Q: What does RPBE ΔSCF on r2SCAN+rVV10 geometries give for a Si atom (bonded to H, and to 3 Ru of the surface) of intact adsorbed SiH2 on adsorbate-free Ru(0001) (θ = 0.99 nm⁻²) (remark: not checked against measurements; partly dissociated, with a bond stretched by over 18%; at best metastable, as a reacted form is lower)?
A: The Si 2p3/2 BE shift from Si with 2 bonded H neighbors in SiH2 vapor (WF of the adsorbate-free surface added) is -4.18 eV.

Task: estimate the HSE06 on r2SCAN geometries (VASP) result for Ge on C's site at the single Shockley stacking fault (3,1) on (0001) in SiC [P63mc] (4H polytype, Zhdanov numbers counted towards the Si face, charge 0) (remark: not checked against measurements).
Answer: segregation energy at the site closest to the fault plane (relative to the bulk cubic site, negative if bound) 0.009 eV and segregation energy at the most favorable site near the fault (relative to the bulk cubic site, negative if bound) -0.001 eV

Task: estimate the HSE06 result for C on Si's site next to Sn on Si's site in alpha-quartz SiO2 [P3221] (charge +1, spin 1/2, about C1 symmetry, nucleus: Si with 4 O at 1.60 to 1.67 Å, 1.67 Å from the atom with the most spin) (remark: the isotropic part lacks core polarization).
Answer: A_iso(²⁹Si) 38.9 MHz and ²⁹Si anisotropic hyperfine parameter b (with A∥ = a + 2b) -0.95 MHz

Task: estimate the rev-vdW-DF2 result for SiHF on W(110).
Answer: nearest surface W distance from adsorbate Si 2.45 Å, nearest surface W distance from adsorbate H 1.83 Å, intra-adsorbate F–Si bond length 1.61 Å and intra-adsorbate Si–H bond length 1.74 Å

Q: What does LC-ωPBE give for the O_3≡Si• center near the Si(110)/nitrided SiO2 interface (6.1 Å into the amorphous SiO2 from interface 1, total charge 0, reaction: Si• + H2 → Si-H + H) (remark: one path at one site in one model; the same calculation in HSE06 missed its lab check)?
A: The formation energy of the initial state from the neutral dangling bond and gas-phase H2 is 0.04 eV, the relative energy of the transition state (zero: separated neutral dangling bond and H2 gas molecule) is 0.56 eV, the energy of the final state with respect to the neutral dangling bond plus free H2 is 0.32 eV and the reaction energy for infinitely separated reactants and products is 0.28 eV.

Task: estimate the r2SCAN-D4//PBE0-D3(BJ) result for the gas-phase reaction In(iPr-amd) → In + iPr-amd (iPr-amd: N,N'-diisopropylacetamidinato) (remark: not checked against measurements; spin-orbit coupling is treated only roughly).
Answer: DH_298 (bond dissociation enthalpy) 306.2 kJ mol⁻¹

Task: estimate the LAK ΔSCF on r2SCAN geometries result for the nearest metal to an H on metal at an O vacancy holding one H (charge -1; with two electrons trapped on metals) in non-crystalline Ga2O3 (remark: not checked against measurements; a learned potential made the glass; some sites include a lasting rearrangement of the glass; most sites are probably less stable than at charge +1).
Answer: 1-sigma scatter of the Ga 2p core-electron binding energy shift (ΔCEBE) across 10 sites where the atom concerned is gallium 0.28 eV

Task: estimate the r2SCAN result for Cl on O's site in amorphous In-Ga oxide (In:Ga = 3:1) (remark: a learned potential made the glass; not checked against measurements; the sites that gave a value needn't be typical).
Answer: site-to-site standard deviation of the oxygen vacancy filling energy (from ½Cl2, charge 0 → +1, EF at the conduction band minimum) 0.30 eV

Q: What does LAK on r2SCAN geometries give for tetragonal SnO2 (P42/mnm) with 6.25% of the Sn atoms replaced by Ta (1.7×10²¹ cm⁻³) (periodic charge-neutral doping, pristine r2SCAN lattice constants, SOC not included) (remark: the same calculation in HSE06 missed its lab check; dopant states pin the Fermi level, so the carrier count is an estimate)?
A: The cc component of the optical mass tensor for undoped host bands rigidly filled to the same electron density is 0.371 m_0 and the optical effective mass perpendicular to the c axis (undoped host, rigid bands, same electron concentration) is 0.455 m_0.

Task: estimate the transition-state theory with Eckart tunneling on r2SCAN-D4//ωB97X-D3(BJ) result for the gas-phase abstraction MoO2Cl2 + SiCl3 → MoO2Cl + SiCl4 (remark: not checked against measurements; overstated, as the saddle lies below the reactants).
Answer: log10 k at 100 °C (high-pressure limit, k in cm³ molecule⁻¹ s⁻¹) -15.8, log10 k at 200 °C (high-pressure limit, k in cm³ molecule⁻¹ s⁻¹) -15.8, log10 k at 300 °C (high-pressure limit, k in cm³ molecule⁻¹ s⁻¹) -15.7 and log10 k at 400 °C (high-pressure limit, k in cm³ molecule⁻¹ s⁻¹) -15.6

Q: What does transition-state theory on optB88-vdW//r2SCAN+rVV10 give for the reaction [C2H3O2]* + MoCl5 → Cl* + [C2H3O2]MoCl4* at a full inhibitor layer of acetic acid (bound by AcOH + OH* → C2H3O2* + H2O; 5.6 per nm²), less one molecule per cell, on OH-covered Cu2O(100) (5.6 bridging OH per nm²), a model for native Cu oxide (10 Pa gas pressure, 1.43 nm² cell) (remark: not checked against measurements; from a constrained structure, not a true saddle; in the adsorbed product the ligand only bridges to the surface; the constraint may raise the top; the product can fall back, so it assumes a further step that takes 1 s; with estimated vibrations)?
A: The log10 of the site-normalized net reaction rate in s⁻¹ at 250 °C, with competing channels neglected is -0.7, the log10 of the site-normalized net reaction rate in s⁻¹ at 400 °C, with competing channels neglected is -3.6 and the log10 of the site-normalized net reaction rate in s⁻¹ at 550 °C, with competing channels neglected is -5.5.

Q: What does HSE06 on r2SCAN+rVV10 geometries give for the AcBbA BcCaB structure of bilayer α-In2Se3 with octahedral sides out and tetrahedral sides in (under +2% biaxial strain, stacking listed bottom to top, anions in uppercase) (remark: not checked against measurements; a layer's own planes slip at some shifts, so it may keep its form only by symmetry)?
A: The calculated bandgap is 1.20 eV.

Task: estimate the optB88-vdW//rev-vdW-DF2 result for SiI3(ads) on Si-terminated TiSi2(111), C54 phase (remark: the same calculation in rev-vdW-DF2 missed its lab check).
Answer: reaction energy to form it from the gases HI, SiH4 and H2 -3.49 eV

Task: estimate the LDA result for the perovskite modification of CaTiO3 ((111)-oriented single-domain P21/c film, misfit strain um = -2%, pseudocubic axes ordered a ≤ b ≤ c, 0 K, fixed-strain boundary conditions) (remark: the same calculation in r2SCAN+rVV10 missed its lab check; r2SCAN+rVV10 overestimates undoped CaTiO3's permittivity).
Answer: mean zero-frequency dielectric permittivity ε(0) 118, out-of-plane static dielectric constant 129, static k-value in the a direction 83.4, static permittivity in the b direction 135 and c-axis static dielectric constant 135

Q: What does ωB97M-V/SMD//B3LYP-D4 with 12 explicit outer waters plus a DLPNO-CCSD(T) correction found without them give for the anation of [In(H2O)6]³⁺ by H3SiO4⁻ in aqueous medium to yield [In(H3SiO4)(H2O)5]²⁺ and H2O (ligand, in any protonation state: silicate) (remark: the same calculation in ωB97M-V/SMD missed its lab check; the method's mean absolute error on like measurements is 2.3 log units)?
A: The log10 of the complex formation constant at 25 °C is 7.0.

Q: What does PBEsol give for Mg/Ta co-doped rocksalt AlN with 25% Mg and 12.5% Ta on the cation sites (fully relaxed Al30Mg12Ta6N48 supercell, one special quasi-random structure) (remark: not checked against measurements)?
A: The lattice parameter a is 4.176 Å.